Formula, System, Theory, Remark, Initial-state Si 2p binding-energy shift (relative to the mean line inside the Si) [eV]
SiO2 film on the Si(001) substrate in model 2, "model's only Si atom bonded to two O, one H and one Si in the Si in a stack", PBEsol on HSE06 geometries, atoms' shifts narrowly missed their lab check; one small model of the interface; the frozen core made Si's shifts 12% too large in test molecules, 1.00